DFT results

crystal & symmetry & functional & avg. NN distance at the Sb site (6 neighbors) [Å] \\
\hline
TaSbO5 & No. 10 & r²SCAN & 1.969 \\